Calculated properties

crystal, system, functional, remark, result
monoclinic HfO2, "Fe_Hf, charge 0, spin 2, about C1 symmetry, nucleus: O with 1 Fe at 2.06 Å and 3 Hf at 2.17 to 2.42 Å, 2.06 Å from the atom with the most spin", DD-PBE0 on HSE06 geometries, the ground state is unsure, isotropic ¹⁷O hyperfine constant A_iso -4.88 MHz; ¹⁷O dipolar hyperfine coupling T (A∥ = a_iso + 2T) 1.43 MHz; ¹⁷O NQCC -4.06 MHz; N↑ − N↓ in the atom's Voronoi cell 0.007 electrons
"thermal ALD of Rh on Rh(111) from Rh(EtCp)(chd), then O3", "doses: 10 Pa for 2 s then 100 Pa for 10 s, with 5 s purges, chd: 1,3-cyclohexadiene", a mean-field microkinetic model on r2SCAN+rVV10//rev-vdW-DF2 (worse than guessing on published processes), "this model missed its lab check; the model has no sink for the precursor's carbon, so any that stays limits growth; the slab's lower magnetic state isn't used; no growth of Rh, with solid RhO2 favoured; that may be false, as this functional puts deposition too far uphill", net growth per cycle (GPC) of Rh at 100 °C 0.00 atoms/nm²
phosphosilicate glass with one P to eight Si (modelled as Si32P4O74), "one He atom, at one cell's bottleneck, in a ring of 12 Si, 1 P and 13 O atoms, centred 2.22 Å from the nearest atom of the undisturbed glass, closest contact He to O 2.33 Å, at the transition state", r2SCAN+rVV10, the glass is a bond-switching model, "highest harmonic frequency of the guest (host atoms fixed) 380 cm-1; guest harm. vib. freq. (2nd highest, glass fixed) 290 cm-1"
a-In-Ga-O (cation ratio In:Ga = 3:1), "O atom (bonded to 2 In and 1 Ga; 2.53 Å from the defect) at an O vacancy holding two H (charge 0; as two H on metals; the missing O was bonded to 1 In and 2 Ga; nearest metals Ga at 1.9 Å, Ga at 2.0 Å, In at 2.3 Å, In at 3.2 Å and Ga at 3.2 Å)", HSE06 on r2SCAN geometries, such values missed their lab check; a learned potential made the glass, C_Q(¹⁷O) 5.54 MHz
"methylated amorphous SiO2 (a model of SiOCH), with 2.8 Si-CH3 and 1.4 OH per nm², carrying the product of O-H* + Ru(EtCp)2 → O-Ru(EtCp)* + EtCpH", "H2 adsorbed, 1.45 nm² cell", r2SCAN+rVV10, one patch of a glass that a learned potential made; the precursor's own reaction is doubtful; the slab may have a lower form, "adsorption-induced dipole moment per cell, positive if its positive end points away from the surface 0.15 e Å; ZPE correction to E_ads 0.15 eV; harmonic adsorption entropy at 250 °C and 1 bar -120 J/(mol K)"
gaseous CH3OC(O)CH2, -, ωB97M-V//ωB97X-D3(BJ), not checked against measurements, electron affinity (adiabatic) 1.64 eV
encounter complex of HfI4 and SiCl2 preceding the gas-phase insertion that yields Hf(SiCl2I)I3, singlet, r2SCAN-D4//ωB97X-D3(BJ), not checked against measurements, "H(298 K) − ΣH(free reactants, 298 K) -37.8 kJ/mol"
gas-phase reaction Ti(OMe)4(NH2Me) → Ti(OMe)4 + MeNH2, -, CCSD(T)//PBE0-D3(BJ), not checked against measurements, DH_298 (bond dissociation enthalpy) 65.6 kJ/mol
first transition state in the aqueous oxidation of the Si-Ge bond of SiH2(OH)-Ge(GeH3)3 (a cluster model of SiGe) by peracetic acid, "3 further explicit waters, etchant at 1 mol/L, multistep oxidation; at this point: Si-O forms and H transfer", B3LYP-D4/C-PCM, -, Si–Ge distance to the leaving group 2.420 Å; magnitude of the imaginary vibrational frequency 92 cm-1; forming Si–O bond distance 2.088 Å; entering group–reaction centre–leaving group angle 90 degrees
the aqueous cleavage of the Si-O bond of SiF3-OSi(OH)F2 (a cluster model of SiO2) by H3PO4, "3 further explicit waters, etchant at 1 mol/L, associative path", PBE0-D3(BJ)/SMD//B3LYP-D4, this method missed its lab check, ΔG‡ at 25 °C (maximum rise in G from the reactants or any prior minimum) 52.5 kJ/mol; log10 of the pseudo-first-order Eyring rate constant per bond in s⁻¹ at 25 °C and 1 mol/L etchant 3.6
amorphous Si3N4 with 4.3 NH2 and 4.3 NH per nm², "reaction [C2H3O2]* + Hf(NEtMe)4 → NEtMe* + [C2H3O2]Hf(NEtMe)3 (Hf(NEtMe)4 = tetrakis(ethylmethylamido)hafnium) at a full inhibitor layer of acetic acid (bound by AcOH + NH2* → C2H3O2* + NH3; 4.3 per nm²), less one molecule per cell,, 1.16 nm² cell, gas at 10 Pa", transition-state theory on ωB97M-V//r2SCAN+rVV10, "not checked against measurements; crowded by its periodic images; from a constrained structure, not a true saddle; its edge-sharing tetrahedra may be unusually reactive; one patch of a glass that a learned potential made; the slab has a lower form; with estimated vibrations", "lg(k/s⁻¹) for the reaction starting from the adsorbed state, 250 °C -6.6"
the aqueous half-reaction [Ni(OH)3(H2O)3] + e⁻ ⇌ [Ni(OH)3(H2O)3]⁻, -, PBE0-D3(BJ)/SMD//B3LYP-D4 with no outer waters and a literature proton hydration energy, the same calculation in ωB97M-V/SMD missed its lab check; the method's mean absolute error on like measurements is 0.38 V, standard electrode potential vs SHE 0.72 V